First-principles data

Calculations on one adsorbed F atom on an Pd(111) substrate with PBEsol yield a closest Pd separation at the energetically most favourable adsorption site of 2.22 Å, an adatom height at the lowest-energy site, relative to the outermost atom of the clean surface of 1.49 Å, a net atomic charge from Bader analysis at the most stable site of -0.59 e and a magnitude of the adatom's Hirshfeld magnetic moment (spin only) at the lowest-energy site of 0.00 μB. With r2SCAN+rVV10, we obtain for a single Pd adatom on a monolayer of Pd adopting the in-plane lattice of Cu(111) (remark: the adatom is metastable, as it's lower once it enters or rearranges the surface; the added element's arrangement is assumed) a closest Pd separation at the energetically most favourable adsorption site of 2.61 Å, an adatom height at the lowest-energy site, relative to the outermost atom of the clean surface of 2.30 Å, a net atomic charge from Bader analysis at the most stable site of -0.01 e and a magnitude of the adatom's Hirshfeld magnetic moment (spin only) at the lowest-energy site of 0.00 μB.